DFT results

At the PBE0-D3(BJ) on r2SCAN+rVV10 geometries level, the reaction Si-C + HF → Si-F + H-C of one molecule with one Si-C bond in organosilicate glass (SiCOH) with 25% of its bridges as Si-CH$_2$-Si (Si$_{32}$C$_{16}$O$_{48}$H$_{32}$ model) (attack on Si bonded to 2 O and 2 C, cleaving one 1.85 Å bond to C that carries 2 H and 2 Si, at 107°, 108° and 120° to that bond, site chosen for low TS energy) (remark: not checked against measurements; the glass is a bond-switching model) shows a ΔE(free molecule + empty glass → pre-reaction complex) of -0.46 eV.
At the r2SCAN on HSE06 geometries level, a vacancy–vacancy defect pair ($\mathrm{V_{N}}$–$\mathrm{V_{Si}}$) in sinoite (Si$_2$N$_2$O) (charge +1, spin 1, about C1 symmetry, nucleus: N with 1 N at 1.40 Å and 2 Si at 1.82 to 1.95 Å, 5.05 Å from the atom with the most spin) (remark: the sign means little, as η is near 1) shows a quadrupolar coupling constant C$_Q$ for nitrogen-14 of 4.18 MHz.
At the DFT-r2SCAN level, an O atom (bonded to 1 Ga and 2 Zn; 3.63 Å from the defect) at interstitial H (charge -1; as a hydroxyl; nearest metals Zn at 2.5 Å, Zn at 2.6 Å, In at 2.7 Å, In at 2.8 Å and Zn at 2.9 Å) in In-Ga-Zn oxide (amorphous, 1:1:4 metal atomic ratio) (remark: not checked against measurements; a learned potential made the glass; it may ionize in a larger cell; metals trap two of the electrons, and in HSE06 such forms are almost never as stable as charge +1; without the cell's charged background, about 0.2 eV higher per unit of positive charge; with the core hole its sign may differ) shows an initial-state O 1s core-level shift (CLS) from the mean O binding energy in the defect-free film of -0.17 eV and an initial-state contribution to the O 1s binding energy shift, referenced to the same atom with no defect present of 0.03 eV.
According to r2SCAN+rVV10, the reaction Si-O + HCl → Si-Cl + H-O of one molecule with one Si-O bond in 7 at.% F-doped silica glass (SiOF) modeled as Si$_{36}$F$_8$O$_{68}$ (attack at the Si of one SiO4 unit, 1.62 Å bond taken as typical, leaving O shared by 2 Si with a bridging angle of 142°) (remark: this method missed its lab check on reaction energies; the glass is a bond-switching model) has a Gibbs energy of reaction Δ$_r$G (25 °C, all partial pressures 1 bar) of 1.52 eV, a Gibbs energy of reaction Δ$_r$G (400 °C, all partial pressures 1 bar) of 2.05 eV and a Gibbs energy of reaction Δ$_r$G (900 °C, all partial pressures 1 bar) of 2.73 eV.
At the HSE06 on r2SCAN geometries level, substitutional Ti on the Si site at the Si-core 90° Shockley partial in the basal plane of SiC (space group P6$_3$mc, hexagonal) (4H polytype, Burgers vector 1/3⟨1-100⟩, line along ⟨11-20⟩, glide plane (0001), core structure: glide set, with the single-period reconstruction, one defect per 12.3 Å of line) (remark: the same calculation in r2SCAN missed its lab check in Si) shows a segregation energy to the dislocation for charge state 0, sign chosen so that positive means attraction of 0.71 eV.
According to HSE06 on r2SCAN+rVV10 geometries, wz-GaN with a cation-site Dy concentration of 25% (unstressed, one Ga$_{36}$Dy$_{12}$N$_{48}$ SQS, uniform polarity inversion across the flat-layer hexagonal state) (remark: not checked against measurements) has a ferroelectric switching barrier of 326.1 meV per formula unit.
According to harmonic transition-state theory on RPBE//rev-vdW-DF2, surface decomposition of SiHCl$_3$* to SiCl$_3$* + H* on the Si termination of Mo$_3$Si(110) (remark: the saddle is mainly another motion than the bond's breaking; the reactant is unbound in this method, so this means little) has a log10(k$_f$/s⁻¹) at 200 °C of 11.1, a log10(k$_f$/s⁻¹) at 300 °C of 11.3 and a log10(k$_f$/s⁻¹) at 400 °C of 11.4.
At the transition-state theory on rev-vdW-DF2//r2SCAN+rVV10 level, the reaction [C6H5N]H* + Ti(NMe2)4 → [C6H5N]Ti(NMe2)3* + HNMe2 (Ti(NMe2)4 = tetrakis(dimethylamido)titanium) at a full inhibitor layer of aniline (bound by aniline → C6H6N* + ½ H2; 1.9 per nm²) on Ru (0001), bare (1.57 nm² surface unit cell, gas-phase pressure of 10 Pa) (remark: not checked against measurements; with estimated vibrations) shows a decadic logarithm of the rate coefficient in s⁻¹ for reaction out of the adsorbed state at 250 °C of 4.3.